DFT results

1. m-HfO2, complex of a Li interstitial and C on the O site, charge state -1, at the O site coordinated by 4 Hf at 2.14–2.25 Å: r2SCAN Hf Bader charge (one atom, 2.0 Å from the defect center) 2.46 e, O Bader charge (one atom, 2.2 Å from the defect center) -1.34 e, O Bader charge (one atom, 2.3 Å from the defect center) -1.33 e, Hf Bader charge (one atom, 2.3 Å from the defect center) 2.52 e, Hf Bader charge (one atom, 2.6 Å from the defect center) 2.52 e, avg. Bader charge (3 O sites, 2.6 Å from defect center) -1.34 e